PBEsol on HSE06 geometries predicts that Ca on Hf's site next to interstitial Cu in monoclinic HfO2 (space group P21/c) (charge 0, spin 1/2, about C1 symmetry, nucleus: Cu with 4 O at 1.90 to 1.94 Å, 1 Ca at 2.52 Å and 1 Hf at 2.58 Å, part of the defect and with the most spin) has a local spin population from Voronoi analysis of 0.521 electrons.
HSE gives phosphorus replacing silicon paired with chlorine replacing carbon (P_Si–Cl_C) in 4H-silicon carbide (4H polytype, charge -1, spin 1/2, on the hexagonal site of C and the quasi-cubic site of Si, about C1 symmetry, nucleus: C with 4 Si at 1.84 to 1.89 Å, 1.84 Å from the atom with the most spin) a local spin population from Voronoi analysis of 0.034 electrons, a local s-channel spin population (PAW-sphere projection) of 0.003 electrons and a p-projected spin magnetization within the atom's PAW sphere of 0.009 electrons.